Crystal  Space group  Case  measured  Functional  Calculated band-gap energy [eV]
monoclinic CoTeBr  C2/m  2D form, number of layers: 2  -  HSE06  1.7
CaTl3  Pm-3m  (311) surface, 5.7 Å film  bulk CaTl3 (Pm-3m): band gap = 0 eV (a metal, no gap)  PBEsol  0.0
Zr6N5  C2/m  (110) surface, 13.9 Å film  -  HSE06  0.0
monoclinic Sn5Se5S  C2/m  (100) surface, 12.2 Å thick film  -  PBEsol  0.0
U2Fe2Sn  P4/mbm  (100) surface, 10.8 Å film  -  HSE06  0.0
hexagonal PdBaP  P-6m2  (11-20) surface, 8.3 Å thick film  -  HSE06  0.0
Fe2NiAs  I-4  (110) surface, 12.9 Å film  -  r2SCAN  0.0
monoclinic In2Zn4Zr3  C2/m  (010) surface, 6.6 Å thick film  -  HSE06  0.0
trigonal AlCu2  P-3m1  (10-10) surface, 3.6 Å thick film  -  LDA  0.0
tetragonal Rh4Ru  I4/m  (001) surface, 7.5 Å thick film  -  PBEsol  0.0
monoclinic Sb2SSeI2  Pm  2D form, number of layers: 2  -  HSE06+D3(BJ)  1.6
cubic Ga2Sc6N  Fm-3m  (111) surface, 15.0 Å thick film  -  HSE06  0.0
hexagonal HfPo  P6_3/mmc  (11-20) surface, 5.6 Å thick film  -  HSE06  0.0
AlCuNiIr  -  (110) thin film, thickness ≈ 8 Å  -  vdW-DF-C09  0.0
HfSbS4  C2/m  sheet, 1 layer  -  HSE06+D3(BJ)  0.0
tetragonal AlGa3Co4  P4/mmm  -  -  HSE06  0.0
Sc4RhAu2Ag  R-3m  (10-10) surface, 6.8 Å film  -  PBEsol  0.0
rhombohedral Ag2SrLi2P2  R-3m  (10-11) surface, 11.0 Å thick film  -  HSE06  0.9
rhombohedral PbZrCaSrO6  R3  -  -  HSE06  4.1
tetragonal MnTl2Cl2Br4  I4/mmm  (101) surface, 17.1 Å thick film  -  PBEsol+DMFT  1.2
tetragonal CdRb2F2Cl2  I4/mmm  -  -  r2SCAN  4.5
half-Heusler ZnLiAs  F-43m  (110) surface, 12.5 Å thick film  bulk ZnLiAs (F-43m): band gap = 1.5 eV (direct)  HSE06  1.6
triclinic Zn2HgSSe2  P1  -  -  r2SCAN+SOC  0.9
orthorhombic Bi4Mg2EuSr  Cmcm  -  -  PBEsol  0.0